tetragonal ZrH2 (101)/cubic AlAs (110) junction / r2SCAN+rVV10 (remark: this method failed a lab check: work of separation) / interfacial work of separation 1.07 J m⁻²
F-43m BeSe(110) on Fd-3m Ge(100), fit 3 / r2SCAN+rVV10 with HSE06 band edges / valence band step from Ge to BeSe -2.03 eV / conduction band step from Ge to BeSe 0.632 eV
Fm-3m Cs2TeCl6(110) on F-43m ZnS(110) / r2SCAN+rVV10 with HSE06 band edges / valence band step from ZnS to Cs2TeCl6 -1.24 eV / conduction band step from ZnS to Cs2TeCl6 -1.45 eV
Rh(001) on NbN(001) (rock salt structure) / r2SCAN+rVV10 / interfacial work of separation 3.77 J m⁻² / interfacial work of adhesion (bounded above by 2γ of the metal) 3.77 J m⁻² / Young's contact angle 76.9 ° / equilibrium interface separation deq 2.00 angstrom
monolayer Sb2Te3 on Ga(010) / r2SCAN+rVV10 / rigid work of separation 0.663 J m⁻² / interfacial separation d_int 2.46 angstrom / work function Φ of the contact 4.88 eV / vacuum-level shift ΔE_vac upon sheet adsorption -0.474 eV
Pm-3m NiAl(111) on Ama2 Sr2GeSe4(100) / r2SCAN+rVV10 (remark: this method failed a lab check: work of separation) / interfacial work of separation 0.889 J m⁻²
tetragonal CdSnP2 (110)/orthorhombic Rb2S5 (001) stack / r2SCAN+rVV10 with HSE06 band edges / valence band step from Rb2S5 to CdSnP2 1.04 eV / conduction band step from Rb2S5 to CdSnP2 -0.517 eV
In0.1875Al0.0625Ga0.75As/AlGaAs (Al fraction 0.0625) heterojunction on a (001) GaAs substrate / HSE06 with spin–orbit coupling / conduction band step from In0.1875Al0.0625Ga0.75As to Al0.0625Ga0.9375As 0.170 eV / valence band step from Al0.0625Ga0.9375As to In0.1875Al0.0625Ga0.75As 0.0819 eV / calculated band gap Eg of In0.1875Al0.0625Ga0.75As 1.12 eV / calculated band gap Eg of Al0.0625Ga0.9375As 1.37 eV
Pd(111) on TiO2(101) (rutile structure) / r2SCAN+rVV10 / equilibrium interface separation deq 1.91 angstrom
cubic PdCu3 (100)/rhombohedral MgCN2 (01-12) stack / r2SCAN+rVV10 with HSE06 band edges (remark: this method failed a lab check: a barrier's change between two metals on one substrate) / n-SBH 2.73 eV / p-SBH 2.29 eV
rhombohedral NaInSe2 (10-14)/fluorite CaF2 (110) stack / r2SCAN+rVV10 with HSE06 band edges / valence band step from CaF2 to NaInSe2 4.42 eV / conduction band step from CaF2 to NaInSe2 -3.29 eV
tetragonal ZrO2 (101)/ε-GaSe (0001) junction / r2SCAN+rVV10 / interfacial work of separation 0.486 J m⁻² / shortest nearest-neighbour distance across the interface 3.08 angstrom / potential step due to the interface dipole 0.606 eV